At the r2SCAN+rVV10 level, Cs3As7 (space group P2_1) shows a calculated band gap of 1.71 eV. At the DFT (PBEsol) level, NaSrP (space group P63/mmc) shows a mass density of 3.20 g/cc.